Calculated properties

HSE06 predicts that a Zn_Tl center in cubic Tl2ReCl6 [#225] (1 out of 8) (remark: not the ground state; doubtful: the cell's symmetry or starting geometry may have kept it from a lower structure) has a calculated widest band gap in the vicinity of the Fermi level of 1.738 eV and a calculated electronic gap between occupied and empty levels of 1.738 eV.
r2SCAN predicts that a neutral B interstitial in Sc4BBrCl4 [C2/m] (30-atom cell, from the pure elements) has an E_f of 1.23 eV.
r2SCAN+rVV10 predicts that a neutral Pt_Ta center in orthorhombic TaMoCo4Pt2 [#38] (supercell of 32 atoms) has a DOS within ~0.4 eV of EF of 0.624 states/eV per atom, a spin polarisation of the electronic states near the Fermi level of -0.61 %, a M_tot per cell of 19.61 μB and a largest atomic spin magnetic moment of 1.636 μB.
HSE12s gives orthorhombic GaAl3BAs5(1 0 0) [#44] (film thickness 3.9 Å) a calculated band gap of 2.05 eV.
r2SCAN gives Co substituting for Fe in Ti2MnFePt2Al2 [P-4m2] (1 in 4) a DOS within ~0.4 eV of EF of 0.243 states/eV per atom, a spin polarisation of the electronic states near the Fermi level of 43.53 %, a M_tot per cell of 4.999 μB and a largest atomic spin magnetic moment of 1.765 μB.
PBEsol predicts that wurtzite GaAs [P63mc] has a calculated band gap of 0.43 eV. Measurements on GaAs (phase not stated) find a band gap of 1.42 eV (298 K, direct, intrinsic).
BEEF-vdW predicts that orthorhombic Sr3Zn2Sn2(1 0 0) [#71] (film thickness 11.4 Å) has a calculated band gap of 0.00 eV.
EV93 gives monoclinic AuNi3Sn3(0 1 0) [#8] (film thickness 4.0 Å) a DOS within ~0.2 eV of EF of 0.963 states/eV per atom.
PBEsol gives orthorhombic NbW(1 1 0) [#38] (film thickness 7.8 Å) a DOS within ~0.2 eV of EF of 0.924 states/eV per atom.
PBEsol predicts that a two-dimensional crystal of Hf2ZrTiSe8 has a conduction band minimum below the vacuum level of 5.28 eV.
PBEsol gives a neutral Vac_Ta center (site 1 of 2) in tetragonal Ta3WMo4 [#123] (supercell of 32 atoms) a DOS within ~0.4 eV of EF of 0.670 states/eV per atom.
r2SCAN+SOC gives rhombohedral Hf2GaC [#166] a DOS within ~0.2 eV of EF of 0.262 states/eV per atom and an average electron speed at the Fermi level of 6.681 10⁵ m/s.
rSCAN predicts that monoclinic FrLi2AgS2 [#12] has a heat of formation of -0.94 eV atom⁻¹.
r2SCAN predicts that tetragonal Nb5W4(1 0 0) [#139] (film thickness 9.7 Å) has a vacuum work function of 3.96 eV.
r2SCAN+D3(BJ)-ATM gives a P_Se center (5-fold site) in orthorhombic SrLuCuSe3 [#63] (1 out of 18) a calculated widest band gap in the vicinity of the Fermi level of 1.285 eV and a calculated electronic gap between occupied and empty levels of 0.000 eV.
SevenNet-0+D3(BJ) (machine-learned potential) gives a neutral As_i center in orthorhombic TaNb2AsP2 [#44] (relative to the pure elements, supercell of 48 atoms) an E_f of 2.29 eV.